Compound  Space group  Case  Method  Result
Ba2Mg2BiSbH2  P21/m  2 + 2 superlattice  GLLB-SC  hole conductivity effective mass (directional harmonic mean) 0.445 m_0
MoNbCN  P-3m1  superlattice, 2/2 stacking  r²SCAN  mean atomic volume 10.8 Å3/atom
FeCl2 (ferrous chloride)  -  atomically thin sheet  LDA  net magnetic moment μ 1.33 μB/atom
SnAsSe3  -  atomically thin sheet, bilayer, parallel stacking, Se above subsurface Se  LDA  near-Fermi-level density of states (DOS, window half-width ≈ 0.2 eV) 0.517 states/eV per atom